DFT results

BaCdB2O5 (C2) (on the lattice of BaMgB2O5) was studied in HSE06, where its calculated band gap equals 4.66 eV.